Se-doped GaAs (F-43m, 8.1×10²⁰ cm⁻³, 3.7% of As sites substituted) (non-SOC calculation, ordered array of neutral impurities, host at its undoped r2SCAN lattice constants) was studied in TASK on r²SCAN geometries (remark: the same calculation in HSE06 missed its lab check), where its rise of the absorption edge (undoped host with as many electrons in rigid bands) equals 0.763 eV, its optical effective mass (undoped host with as many electrons in rigid bands) equals 0.214 m_e and its unscreened plasma energy (undoped host with as many electrons in rigid bands) equals 2.29 eV.